First-principles data

TlCrH2Cl8 in P-1; r2SCAN+U+rVV10; electron effective mass at 14° from the c axis 0.60 m_e; effective mass of electrons at an angle of 14° to [110] 0.78 m_e; effective mass of electrons at an angle of 5° to [1−10] 5.0 m_e
tetragonal perovskite strontium chromite; HSE06; minimum electron effective mass m*e,min over all directions 0.19 m_e; electron effective mass mn* (density of states) 0.99 m_e; effective density of states in the conduction band at 300 K 2.5e+19 cm⁻³; valence-band hole effective mass 2.3 m_e; mh* in the lightest direction 1.2 m_e; largest eigenvalue of the hole effective mass tensor 4.7 m_e
Ba2Pd3Cu in #166; r2SCAN; CIELAB lightness L* 74; colour parameter a* 2; CIELAB yellow-blue coordinate b* 1; C* 2
Sr3I5Br in #10; r2SCAN+rVV10; electric field gradient Vzz at Br -9.24 ×10²¹ V/m²; electric field gradient asymmetry η at the bromine nucleus 0.17; size of the Br NMR quadrupolar coupling CQ 69.0 MHz; position of the highest-frequency peak in the bromine NQR spectrum 34.7 MHz
Rb3Zn2CoF9 in #164; HSE06; computed smallest direct gap 5.17 eV
K3ScSb2 in #72, 121Sb Mössbauer spectrum; r2SCAN+rVV10; isomer shift at Sb nuclei (InSb standard) 1.19 mm/s; Sb Mössbauer quadrupole coupling constant e²qQ -2.62 mm/s; electric field gradient Vzz at Sb 5.99 ×10²¹ V/m²; electric field gradient asymmetry η at the antimony nucleus 0.23
TiVMn in #74; r2SCAN; enthalpy of formation -0.14 eV/atom
Rh8In in I4/mmm; r2SCAN; N_4d(EF) of Rh in states/(eV·Rh atom) 1.47; N_5s(EF) of In in states/(eV·In atom) 0.025; N_5p(EF) of In in states/(eV·In atom) 0.14
Y4ScTe5 in #87; r2SCAN+rVV10; imaginary part of the dielectric constant due to interband transitions at 0.5 eV 27; imaginary part of the dielectric constant due to interband transitions at 0.75 eV 9.3; imaginary part of the dielectric constant due to interband transitions at 1 eV 5.3; imaginary part of the dielectric constant due to interband transitions at 1.25 eV 4.1; imaginary part of the dielectric constant due to interband transitions at 1.5 eV 3.6; imaginary part of the dielectric constant due to interband transitions at 2 eV 2.8
HfZrP in #62; r2SCAN; bulk modulus K 136 GPa
NiAuF in #31; r2SCAN; Ni 3d orbital occupancy per atom 8.4; DOS-weighted average of E − EF over occupied Ni 3d states -2.73 eV; Au 5d orbital occupancy per atom 9.7; DOS-weighted average of E − EF over occupied Au 5d states -4.43 eV; F 2p orbital occupancy per atom 5.7; DOS-weighted average of E − EF over occupied F 2p states -6.64 eV
Y12Co6Sb in #204; r2SCAN; average Bader charge of Co -1.89 e; average Bader charge of Sb -2.13 e
Hf3NiAl2C in #227; r2SCAN; stiffness matrix element C11 318 GPa; stiffness matrix element C12 90.4 GPa; stiffness matrix element C44 122 GPa
Cu2MnSnSe2S2 in #5; r2SCAN; K/μ 2.80; longitudinal acoustic velocity 4.44 km s⁻¹; transverse sound velocity 2.18 km s⁻¹; mean sound speed 2.45 km s⁻¹; Debye temperature 261 K; minimum lattice thermal conductivity κ_min 0.63 W m-1 K-1
Ba2InGaS5 in Cmc21; r2SCAN+rVV10; minimum gallium–sulfur bond distance d_min 2.23 Å; minimum indium–sulfur bond distance d_min 2.50 Å; minimum barium–sulfur bond distance d_min 3.11 Å
LaGdS3 in #62; r2SCAN; minimum gadolinium–sulfur bond distance d_min 2.78 Å; minimum lanthanum–sulfur bond distance d_min 2.87 Å